Computed values

Pd6PtIn in C2/m
functional: DFT-r2SCAN
formation enthalpy: -0.3 eV per atom

Nd6DySe8 in Fm-3m
functional: r2SCAN+rVV10
formation enthalpy: -2.2 eV per atom

sinhalite (MgAlBO4)
functional: DFT-r2SCAN
formation enthalpy: -3.0 eV per atom

cubic Ca4 Se3 in Pm-3m
functional: optB86b-vdW
formation enthalpy: -1.7 eV per atom

orthorhombic Ge6 Hf5 Sc5 in Amm2
functional: r2SCAN+rVV10
formation enthalpy: -0.8 eV per atom

cubic nonacobalt octasulfide in Fm-3m
functional: DFT-r2SCAN
formation enthalpy: -0.4 eV per atom
experimental value: formation enthalpy = -197 kcal/mol (298 K)

hexagonal aluminum diboride in P6/mmm
functional: DFT-r2SCAN
formation enthalpy: 0.0 eV per atom
experimental value: formation enthalpy = -66.94 kJ/mol, or -0.2313 eV/atom (298 K)

tetragonal Cu1 Fe3 Pd4 in P4/mmm
functional: DFT-r2SCAN
formation enthalpy: -0.1 eV per atom

rhombohedral Cu1 O2 Tb1 in R-3m
functional: DFT-r2SCAN
formation enthalpy: -2.6 eV per atom

tetragonal Nb2 O6 Sc1 in P4_2/mnm
functional: DFT-r2SCAN
formation enthalpy: -3.1 eV per atom

GeSb4Se4 in P-3m1
functional: r2SCAN+rVV10
formation enthalpy: -0.2 eV per atom

AgHg2BS4 in Pmn21
functional: DFT-r2SCAN
formation enthalpy: -0.3 eV per atom